compound & theory & reaction energy ΔE for the diffusion step [eV] & migration barrier height ΔE_m [eV] \\
\hline
O hopping along Si⁰-Si³⁺-O at a rough Si(001)/SiO2 interface (entry 1: Si-Si 2.35 Å, Si-O-Si 115°) & PET-MAD (a learned potential) & 6.17 & 6.17 \\